Calculated properties

## Cu₂CdGeO₄ (space group P2/m)
r2SCAN meta-GGA results
calculated Kane energy at the minimum direct band gap: 0.00 eV

## cubic BAs (space group F-43m)
r2SCAN meta-GGA results
calculated Kane energy at the minimum direct band gap: 12.80 eV

## NiMn₂O₄ (space group P4₁22), gap: HSE06, wavelength: 589, thickness: 500
r2SCAN+U results
calculated Kane energy at the minimum direct band gap: 0.00 eV

## TiV₂O₄ (space group Fd3̄m), gap: HSE06, wavelength: 589, thickness: 30
r2SCAN+U results
calculated Kane energy at the minimum direct band gap: 0.01 eV

## LuNbO₃ (space group Amm2)
r2SCAN meta-GGA results
calculated Kane energy at the minimum direct band gap: 1.16 eV

## LiTiOF₃ (space group Pc), gap: HSE06, wavelength: 546, thickness: 500
r2SCAN meta-GGA results
calculated Kane energy at the minimum direct band gap: 1.04 eV

## W7Te6S8 (space group P-6)
r2SCAN meta-GGA results
calculated Kane energy at the minimum direct band gap: 0.50 eV

## GdNiO3 (space group Pnma), gap: HSE06, wavelength: 633, thickness: 200
r2SCAN+U results
calculated Kane energy at the minimum direct band gap: 0.87 eV

## YZr₅O₁₂ (space group P1)
r2SCAN meta-GGA results
calculated Kane energy at the minimum direct band gap: 0.00 eV

## Ga5As5H5IBr4 (space group Cm)
r2SCAN+rVV10 results
calculated Kane energy at the minimum direct band gap: 0.73 eV

## Al₅Nb₃O₁₂ (space group P3̄c1), gap: HSE06, wavelength: 589, thickness: 500
r2SCAN meta-GGA results
calculated Kane energy at the minimum direct band gap: 0.52 eV

## K₂Li₂SrBi₂ (space group R3̄m)
r2SCAN meta-GGA results
calculated Kane energy at the minimum direct band gap: 4.52 eV

## Ba₂ZrPoO₆ (space group Fm3̄m)
r2SCAN meta-GGA results
calculated Kane energy at the minimum direct band gap: 0.75 eV

## Pb₄La₂O₇ (space group P1̄)
r2SCAN meta-GGA results
calculated Kane energy at the minimum direct band gap: 0.68 eV

## Mg2TaCu3As4 (space group P-42m), gap: HSE06, wavelength: 589, thickness: 500
r2SCAN meta-GGA results
calculated Kane energy at the minimum direct band gap: 0.01 eV

## CaMg2P2 (space group P-3m1)
r2SCAN meta-GGA results
calculated Kane energy at the minimum direct band gap: 0.00 eV

## Nb₂V₄O₉ (space group P3̄c1)
r2SCAN+U results
calculated Kane energy at the minimum direct band gap: 0.00 eV
calculated blueshift of the optical absorption onset from the electronic band gap: 0.09 eV
optical birefringence at 589 nm: 0.102
n at 589 nm: 1.68

## In4GaAl3Te8I4Br4 (space group P3m1)
r2SCAN+rVV10 results
calculated Kane energy at the minimum direct band gap: 0.11 eV

## WS₂ (space group P6̄2c), gap: HSE06, wavelength: 589, thickness: 500
r2SCAN+rVV10 results
calculated Kane energy at the minimum direct band gap: 0.00 eV

## B₃N₂ (space group I4̄3d)
r2SCAN meta-GGA results
calculated Kane energy at the minimum direct band gap: 0.18 eV

## HfMo₆S₈ (space group R3̄)
r2SCAN meta-GGA results
calculated Kane energy at the minimum direct band gap: 0.30 eV

## CaCuO₂ (space group Cmmm)
r2SCAN+U results
calculated Kane energy at the minimum direct band gap: 0.00 eV
calculated blueshift of the optical absorption onset from the electronic band gap: 0.49 eV
optical birefringence at 589 nm: 2.908
n at 589 nm: 3.53

## Sc2SnO4 (space group Pnma)
r2SCAN meta-GGA results
calculated Kane energy at the minimum direct band gap: 2.25 eV

## CsAl₃Te₅ (space group P2₁/c)
r2SCAN+rVV10 results
calculated Kane energy at the minimum direct band gap: 0.00 eV